Q: What does GGA-PBEsol give for the band of the Si-O stretch of OH bonded to Hf and Si (one mode per cell) at the reacting site before the step O-HfCl3* + H2S → O-HfCl2(SH)* + HCl (earlier: HfCl4 binds at O-H and loses Cl as HCl) on hydroxylated α-cristobalite SiO₂(101) (single silanols, 4.9 OH/nm²) (slab model with a cell area of 1.6 nm²)?
A: The average interatomic distance in the bonds that stretch is 1.685 Å.